Simulation summary

HSE06 with spin-orbit coupling run on InSeS (space group No. 14) finished: excess of the least direct gap over the band gap by HSE06 with spin-orbit coupling = 0.31 eV, narrowing of HSE06's band gap by spin-orbit coupling = 0.04 eV
HSE06 with spin-orbit coupling run on Na5In4I9 (space group I4/mmm) finished: excess of the least direct gap over the band gap by HSE06 with spin-orbit coupling = 0.05 eV, narrowing of HSE06's band gap by spin-orbit coupling = 0.07 eV
HSE06 with spin-orbit coupling run on CuVS3 (space group Pmn21) finished: excess of the least direct gap over the band gap by HSE06 with spin-orbit coupling = 0.36 eV, narrowing of HSE06's band gap by spin-orbit coupling = 0.01 eV
HSE06 with spin-orbit coupling run on Na2MgSbBr (space group P4/nmm) finished: excess of the least direct gap over the band gap by HSE06 with spin-orbit coupling = 0.00 eV, narrowing of HSE06's band gap by spin-orbit coupling = 0.16 eV
HSE06 with spin-orbit coupling run on Cd₃BeTe₄ (space group No. 186) finished: excess of the least direct gap over the band gap by HSE06 with spin-orbit coupling = 0.00 eV, narrowing of HSE06's band gap by spin-orbit coupling = 0.30 eV
HSE06 with spin-orbit coupling run on Li₇BiS₂ (space group No. 109) finished: excess of the least direct gap over the band gap by HSE06 with spin-orbit coupling = 0.00 eV, narrowing of HSE06's band gap by spin-orbit coupling = 0.32 eV
HSE06 with spin-orbit coupling run on KCdCl₃ (potassium cadmium trichloride) (space group No. 62) finished: excess of the least direct gap over the band gap by HSE06 with spin-orbit coupling = 0.16 eV, narrowing of HSE06's band gap by spin-orbit coupling = 0.01 eV
HSE06 with spin-orbit coupling run on Li₂Cu₂SiTe₃Se (space group No. 62) finished: excess of the least direct gap over the band gap by HSE06 with spin-orbit coupling = 0.29 eV, narrowing of HSE06's band gap by spin-orbit coupling = 0.14 eV
HSE06 with spin-orbit coupling run on GaAl₆Sb₇ (space group No. 146) finished: excess of the least direct gap over the band gap by HSE06 with spin-orbit coupling = 0.38 eV, narrowing of HSE06's band gap by spin-orbit coupling = 0.23 eV
HSE06 with spin-orbit coupling run on Al₃BC₃ (space group No. 44) finished: excess of the least direct gap over the band gap by HSE06 with spin-orbit coupling = 0.19 eV, narrowing of HSE06's band gap by spin-orbit coupling = 0.00 eV
HSE06 with spin-orbit coupling run on CuHgAlTe₃ (space group No. 20) finished: excess of the least direct gap over the band gap by HSE06 with spin-orbit coupling = 0.00 eV, narrowing of HSE06's band gap by spin-orbit coupling = 0.24 eV
HSE06 with spin-orbit coupling run on Cu₂Al₂Te₃Se (space group No. 5) finished: excess of the least direct gap over the band gap by HSE06 with spin-orbit coupling = 0.00 eV, narrowing of HSE06's band gap by spin-orbit coupling = 0.16 eV
HSE06 with spin-orbit coupling run on BiInSe₃ (space group No. 160) finished: excess of the least direct gap over the band gap by HSE06 with spin-orbit coupling = 0.06 eV, narrowing of HSE06's band gap by spin-orbit coupling = 0.57 eV
HSE06 with spin-orbit coupling run on wurtzite beryllium telluride finished: excess of the least direct gap over the band gap by HSE06 with spin-orbit coupling = 0.66 eV, narrowing of HSE06's band gap by spin-orbit coupling = 0.33 eV
HSE06 with spin-orbit coupling run on LiAgHgGeSe₄ (space group No. 82) finished: excess of the least direct gap over the band gap by HSE06 with spin-orbit coupling = 0.00 eV, narrowing of HSE06's band gap by spin-orbit coupling = 0.11 eV
HSE06 with spin-orbit coupling run on NaSbTe₂ (space group No. 166) finished: excess of the least direct gap over the band gap by HSE06 with spin-orbit coupling = 0.18 eV, narrowing of HSE06's band gap by spin-orbit coupling = 0.20 eV
HSE06 with spin-orbit coupling run on TaOI₂ (space group No. 12) finished: excess of the least direct gap over the band gap by HSE06 with spin-orbit coupling = 0.15 eV, narrowing of HSE06's band gap by spin-orbit coupling = 0.06 eV
HSE06 with spin-orbit coupling run on Li₂BiSbSe₄ (space group No. 166) finished: excess of the least direct gap over the band gap by HSE06 with spin-orbit coupling = 0.00 eV, narrowing of HSE06's band gap by spin-orbit coupling = 0.48 eV
HSE06 with spin-orbit coupling run on YGaO₃ (space group No. 62) finished: excess of the least direct gap over the band gap by HSE06 with spin-orbit coupling = 0.12 eV, narrowing of HSE06's band gap by spin-orbit coupling = 0.00 eV
HSE06 with spin-orbit coupling run on Th3Sc3Zr4Pt7Au3Pb7Sn3 (space group R3m) finished: excess of the least direct gap over the band gap by HSE06 with spin-orbit coupling = 0.55 eV, narrowing of HSE06's band gap by spin-orbit coupling = 0.22 eV
HSE06 with spin-orbit coupling run on HgZnSi₂As₄ (space group No. 82) finished: excess of the least direct gap over the band gap by HSE06 with spin-orbit coupling = 0.00 eV, narrowing of HSE06's band gap by spin-orbit coupling = 0.10 eV
HSE06 with spin-orbit coupling run on NaBiS2 (space group P41212) finished: excess of the least direct gap over the band gap by HSE06 with spin-orbit coupling = 0.01 eV, narrowing of HSE06's band gap by spin-orbit coupling = 0.72 eV
HSE06 with spin-orbit coupling run on CaMg₄Se₄S (space group No. 87) finished: excess of the least direct gap over the band gap by HSE06 with spin-orbit coupling = 0.53 eV, narrowing of HSE06's band gap by spin-orbit coupling = 0.12 eV
HSE06 with spin-orbit coupling run on Li₆Nb₂O₇ (space group No. 2) finished: excess of the least direct gap over the band gap by HSE06 with spin-orbit coupling = 0.16 eV, narrowing of HSE06's band gap by spin-orbit coupling = 0.00 eV